{"compound": "Sc2RuZn3", "space_group": "R-3m", "system": "(01-12) surface, ending in half a plane of Zn over Sc", "method": "r2SCAN", "E_vac − E_F [eV]": 3.67}